First-principles data

crystal & case & functional & remark & net spin moment of the cell [μB] & largest spin moment on one atom [μB] \\
\hline
cotunnite-type calcium fluoride & neutral calcium vacancy, 24-atom supercell & PW91 & - & 2 & 0.339 \\
aluminum nitride & neutral antisite nitrogen on the aluminum sublattice in a sheet, 32-atom supercell & r2SCAN meta-GGA & doubtful & 0.123 & 0.024 \\